Task: estimate the HISS result for Mo on Al's site in wurtzite AlN (space group P63mc) (net spin 1 μB at charge +2 and 2 μB at charge +1) (remark: such values missed their lab check).
Answer: vertical emission energy for radiative electron capture at charge state +2 3.90 eV, E_abs for electron photoemission to the conduction band from q = +1 (vertical) 5.61 eV, vertical luminescence energy for valence-band hole capture, initial defect charge +1 1.01 eV and vertical photoionisation energy for hole release from charge state +2 2.72 eV

Q: What does DFT-HSE06 give for a vacancy of C next to interstitial H in 4H-SiC (space group P63mc) (on the hexagonal site of C, net spin 1 μB at charge +2 and 0 μB at charge +1, in a metastable form at charge +1) (remark: one charge is never the lowest (negative U); such energies were too low in their lab check)?
A: The vertical emission energy for radiative electron capture at charge state +2 is 1.67 eV, the E_abs for electron photoemission to the conduction band from q = +1 (vertical) is 3.02 eV, the vertical luminescence energy for valence-band hole capture, initial defect charge +1 is 0.12 eV and the vertical photoionisation energy for hole release from charge state +2 is 1.47 eV.

Q: What does HISS give for Y on Hf's site next to interstitial H in monoclinic HfO2 (space group P21/c) (net spin 0 μB at charge 0 and 1 μB at charge -1) (remark: one charge is never the lowest (negative U); the host also self-traps holes; such values missed their lab check)?
A: The vertical luminescence energy for valence-band hole capture, initial defect charge -1 is 5.21 eV.

Q: What does HISS give for the H_i–C_Si pair in alpha-quartz silicon dioxide (total spin moment of 0 μB in the +1 charge state and 1 μB in the 0 charge state, with a metastable structure in the +1 charge state) (remark: it has rearranged away from the named sites; one charge is never the lowest (negative U); such values missed their lab check)?
A: The vertical emission energy for radiative electron capture at charge state +1 is 1.24 eV, the E_abs for electron photoemission to the conduction band from q = 0 (vertical) is 6.26 eV, the vertical luminescence energy for valence-band hole capture, initial defect charge 0 is 2.71 eV and the vertical photoionisation energy for hole release from charge state +1 is 7.73 eV.

Q: What does DFT-r2SCAN give for the C_O defect in ordered Hf0.5Zr0.5O2 (space group Pc, monoclinic) (O site, CN = 2 Hf + 2 Zr, ⟨d⟩ = 2.19 Å, M = 1 μB (q = -1) and 0 μB (q = -2)) (remark: one charge is never the lowest (negative U); the host also self-traps holes; such energies were too low in their lab check)?
A: The vertical luminescence energy for valence-band hole capture, initial defect charge -2 is 1.28 eV and the vertical photoionisation energy for hole release from charge state -1 is 3.19 eV.

Q: What does DD-r²SCAN give for the C_i–N_Si pair in elemental silicon (Si) (overall spin moment 0 μB when the defect charge is +1, 1 μB when it is 0) (remark: such values missed their lab check)?
A: The vertical emission energy for radiative electron capture at charge state +1 is 0.61 eV, the E_abs for electron photoemission to the conduction band from q = 0 (vertical) is 1.03 eV, the vertical luminescence energy for valence-band hole capture, initial defect charge 0 is 0.12 eV and the vertical photoionisation energy for hole release from charge state +1 is 0.54 eV.

Task: estimate the DD-r²SCAN result for Pd on Zr's site in monoclinic ZrO2 (space group P21/c) (net spin 0 μB at charge -2 and 1 μB at charge -3) (remark: such values missed their lab check).
Answer: vertical emission energy for radiative electron capture at charge state -2 0.23 eV and E_abs for electron photoemission to the conduction band from q = -3 (vertical) 2.89 eV

Q: What does DD-r²SCAN give for the C_i defect in carbon (C) (space group Fd-3m, cubic) (overall spin moment 1 μB when the defect charge is +1, 0 μB when it is 0) (remark: a lower electronic state was found; the spin is unsure; may be a broken-symmetry spin state; such values missed their lab check)?
A: The vertical emission energy for radiative electron capture at charge state +1 is 4.36 eV, the E_abs for electron photoemission to the conduction band from q = 0 (vertical) is 4.77 eV, the vertical luminescence energy for valence-band hole capture, initial defect charge 0 is 0.82 eV and the vertical photoionisation energy for hole release from charge state +1 is 1.23 eV.

Task: estimate the DD-r²SCAN result for the Sr_Ga defect in β-gallia (Ga site surrounded by 6 O atoms averaging 2.00 Å away, m_tot(q = +1) = 2 μB, m_tot(q = 0) = 1 μB, q = 0 not in its ground-state configuration) (remark: the same atoms are lower as another defect; the host also self-traps holes; such values missed their lab check).
Answer: vertical luminescence energy for valence-band hole capture, initial defect charge 0 0.15 eV and vertical photoionisation energy for hole release from charge state +1 2.75 eV

Q: What does HISS give for Ti on In's site next to a vacancy of In in bixbyite In2O3 (space group Ia-3) (on the In site with 6 O neighbours at a mean 2.18 Å and the In site with 6 O neighbours at a mean 2.19 Å, net spin 1 μB at charge -1 and 0 μB at charge -2, in a metastable form at charge -1) (remark: one charge is never the lowest (negative U); the host also self-traps holes; such values missed their lab check)?
A: The vertical luminescence energy for valence-band hole capture, initial defect charge -2 is 0.75 eV and the vertical photoionisation energy for hole release from charge state -1 is 3.31 eV.